DFT results

r2SCAN gives an O atom (bonded to 2 In and 1 Ga; 2.69 Å from the defect) at interstitial H (charge +1; as a hydroxyl; nearest metals Ga at 2.5 Å, In at 2.6 Å, Ga at 2.6 Å, In at 2.7 Å and In at 2.8 Å) in amorphous In-Ga-Zn oxide (In:Ga:Zn = 3:2:1) (remark: not checked against measurements; a learned potential made the glass; without the cell's charged background, about 0.2 eV higher per unit of positive charge; with the core hole its sign may differ) an initial-state O 1s binding energy relative to the average for oxygen in the defect-free film of -0.60 eV and a defect-induced initial-state shift in the O 1s binding energy of the same atom of 0.03 eV.
RPBE predicts that Mo migration along the hcp Ru (10-13)[1-210] symmetric tilt GB (remark: the same calculation in r2SCAN missed its lab check) has an activation energy for diffusion along [1-210] (including any defect formation energy) of 3.06 eV, an activation energy for diffusion along [30-3-2] (including any defect formation energy) of 4.48 eV, an activation energy difference relative to bulk diffusion, along the easiest direction of -1.84 eV and a ΔQ + E_seg for the direction of lowest activation energy, with ΔQ = Qgb − Q_bulk of -2.07 eV.